Computed values

## Sr2NdRuO6(111) [P21/c]
r2SCAN results
γ_surf: 1.09 J/m^2

## NiTa3S6(0001) [P6322]
r2SCAN results
γ_surf: 0.52 J/m^2

## Zr8Bi(110) [I4/mmm]
r2SCAN results
γ_surf: 1.33 J/m^2

## Ca4Al6O13 [I-43m], (110) surface
r2SCAN results
γ_surf: 1.34 J/m^2

## Ti3Si(10-10) [P63/mmc]
r2SCAN results
γ_surf: 2.04 J/m^2

## rock-salt CaTe(100) [Fm-3m]
r2SCAN+rVV10 results
γ_surf: 0.46 J/m^2

## Pb3GeTe4(100) [Pm-3m]
r2SCAN+rVV10 results
γ_surf: 0.30 J/m^2

## Sc5O7(1-11) [P-1]
r2SCAN results
γ_surf: 1.09 J/m^2